Computed values

r²SCAN+rVV10 gives the band of the antisymmetric N-C stretch of CH3 bonded to N (the higher in wavenumber of 2 such; 2 modes per cell) at the reacting site after the step O-H* + HfCp(NMe2)3 → O-Hf(NMe2)3* + CpH on (101) surface of α-cristobalite SiO2 with 4.9 Q³ silanols/nm² (computational cell 1.6 nm² in area) (remark: not checked against measurements; the product may have lower forms) an infrared intensity (per cell, field normal to the surface) of 25 km/mol.